## phosphosilicate glass (P/Si molar ratio 0.125, simulated as Si₃₂P₄O₇₄), reaction P-O + CH3OH → P-OCH3 + H-O of one molecule with one P-O bond, for one 1.59 Å P–O bond chosen for a low-energy transition state, attacked P bonded to 4 O, leaving O bonded to 1 P and 1 Si with a bond angle of 136°
rev-vdW-DF2 on r2SCAN+rVV10 geometries results
remark: not checked against measurements; the glass is a bond-switching model
energy of the molecule beside the bond before it reacts (relative to the free gas and the empty glass): -0.41 eV

## hydroxylated monoclinic HfO₂(1̄11) with 2.3 terminal OH, 2.3 bridging OH and 2.3 H₂O per nm², reaction O-H* + SiH2(NEt2)2 → O-SiH2(NEt2)* + HNEt2 (first ligand exchange), 1.31 nm² supercell
r2SCAN+rVV10 results
remark: other bonds change too
zero-point correction to the activation barrier (from the adsorbed state): -0.08 eV
zero-point correction to the transition-state energy (relative to the separated reactants): -0.06 eV
zero-point correction to the reaction energy (from the separated reactants to the separated products): 0.01 eV

## interstitial hydrogen close to the interface between pseudomorphic Al₀.₅Ga₀.₅N and GaN(0001), 2.4 Å into the Al0.5Ga0.5N from interface 1, the Ga face, (0001), of GaN against Al0.5Ga0.5N, bonded to 1 N at charge +1, bonded to 1 Al + 2 Ga at charge -1
HSE06 results
remark: one site in one model; this method missed its lab check; includes rebonding
mass-weighted displacement ΔQ between the charge states (+1/-1): 7.1 amu^½ Å

## H₂* → 2 H* on Ru(101̄5) with 1.8 nm⁻² of preadsorbed 2,4-dimethylpentadienyl, 1.69 nm² cell, dmpd: 2,4-dimethylpentadienyl
harmonic transition-state theory on r2SCAN+rVV10//rev-vdW-DF2 results
remark: the same calculation in rev-vdW-DF2 missed its lab check on clean surfaces' barriers; an adsorbed state may be short-lived; it may split as it lands
log10 of the forward rate constant in s⁻¹ (200 °C): 13.0
log10 of the forward rate constant in s⁻¹ (300 °C): 13.1
log10 of the forward rate constant in s⁻¹ (400 °C): 13.1

## decomposition of MoO₂Br₂* into MoOBr₂* and O* over the Mo/Si-terminated (110) facet of MoSi₂ in its tetragonal phase
rev-vdW-DF2 results
remark: this method puts whole depositions too far uphill
reaction energy (each species adsorbed separately): -0.35 eV

## clean Al(111) single-crystal surface, ordered monolayer of the thiol C6HF5S (R-SH → RS* + ½ H2, R = pentafluorophenyl), packing density 2.9 molecules/nm², 1 per supercell
r2SCAN+rVV10 on rev-vdW-DF2 geometries results
remark: not checked against measurements; a thicker slab binds a little more weakly
reaction energy per molecule (from the uncoated surface and the gas, negative if favourable): -1.46 eV

## a-Ga-Zn-O (cation ratio Ga:Zn = 2:1), Ga atom (bonded to 4 O; to 5 O without the defect; 2.18 Å from the defect) at an O vacancy holding one H (charge +1; as H on metal; the missing O was bonded to 2 Ga and 2 Zn; nearest metals Ga at 1.7 Å, Ga at 2.2 Å, Zn at 2.5 Å, Zn at 2.5 Å and Zn at 2.9 Å)
LAK on r2SCAN geometries results
remark: such values missed their lab check; a learned potential made the glass
quadrupole coupling C_Q of ⁷¹Ga: 31.3 MHz

## indium gallium zinc oxide (ZnInGaO₄) [R3m], bromine substitutional on oxygen, 1 × 10²⁰ cm⁻³ defects of charge +1 on oxygen sites surrounded by 1 Ga and 3 Zn, ordered structural model, phonon scattering by carriers ignored
PBEsol (partly with r2SCAN force constants) + T-matrix and Boltzmann transport results
remark: the same calculation in r2SCAN missed its lab check on dopants that give free carriers; the defect's scattering is probably a little low; the real, disordered material conducts heat much less well
mean phonon-defect scattering rate (0.5 THz): 0.014 ns⁻¹
mean phonon-defect scattering rate (1 THz): 0.40 ns⁻¹
mean phonon-defect scattering rate (1.5 THz): 6.1 ns⁻¹
mean phonon-defect scattering rate (2 THz): 140 ns⁻¹
mean phonon-defect scattering rate (3 THz): 65 ns⁻¹
mean phonon-defect scattering rate (4 THz): 69 ns⁻¹

## near-interface oxygen vacancy in a-HfO₂/a-In₂O₃, 4.1 Å from interface 1 in a-HfO₂, coordinated by 4 Hf
HSE06 results
remark: one site in one model; one charge is only metastable; the defect moves or rebonds away from this site; a lower structure may be missing; this method missed its lab check; includes rebonding
mass-weighted displacement ΔQ between the charge states (+2/0): 25.3 amu^½ Å

## a-In-Ga-O (cation ratio In:Ga = 1:5), In atom (bonded to 6 O; 3.80 Å from the defect) at an O vacancy (charge 0; the missing O was bonded to 3 Ga; nearest metals Ga at 1.5 Å, Ga at 2.0 Å, Ga at 2.1 Å, In at 3.5 Å and Ga at 3.7 Å)
r2SCAN results
remark: not checked against measurements; a learned potential made the glass; with the core hole its sign may differ
initial-state In 1s binding-energy shift (relative to its element's mean in the defect-free film): 0.07 eV
initial-state In 1s binding-energy shift (relative to the same atom without the defect): 0.01 eV

## amorphous In-Zn oxide (In:Zn = 1:2), In atom (bonded to 6 O; 3.40 Å from the defect) at an O vacancy with two H 4.1 and 4.2 Å away (charge 0; as two H on metals; the missing O was bonded to 4 In; the metals nearest to the vacant site are In at 2.3 Å, In at 2.6 Å, In at 2.6 Å, In at 2.8 Å and Zn at 3.0 Å)
r2SCAN results
remark: such values missed their lab check, which had only other elements; a learned potential made the glass
quadrupole coupling C_Q of ¹¹⁵In: 287 MHz
field-gradient asymmetry η: 0.05

## vacancy-compensated Sr-doped Pca2₁ Hf₀.₅Zr₀.₅O₂, Sr on 3.12% of cation sites and vacancies on 1.56% of O sites, (111) film, 0% biaxial strain, Zr₁₆Hf₁₅SrO₆₃ SQS cell, homogeneous polarization switching via the tetragonal phase
LDA results
remark: the same calculation in r2SCAN+rVV10 missed its lab check; real films switch at far lower fields
intrinsic coercive field from the path's steepest slope (forward): 10.1 MV/cm
intrinsic coercive field from the path's steepest slope (backward): 7.9 MV/cm